Computed values

At the HSE06 level, a (101̄0)-oriented AlIrLu surface (P6̄2m, #189) (slab thickness = 17.9 Å) shows a calculated VBM–CBM gap of 0.0 eV.
According to PBEsol, a (001)-oriented Pt₂YGe surface (Pnma, #62) (slab thickness = 8.3 Å) has a calculated VBM–CBM gap of 0.0 eV.
At the PBEsol+DMFT level, a (101̄0)-oriented Ga₃NiCo₂ surface (P3̄m1, #164) (slab thickness = 7.0 Å) shows a calculated VBM–CBM gap of 0.0 eV.
At the PBEsol level, a (100)-oriented NiCo₂AgF₈ surface (Cmmm, #65) (slab thickness = 9.9 Å) (remark: not the ground state) shows a calculated VBM–CBM gap of 0.0 eV.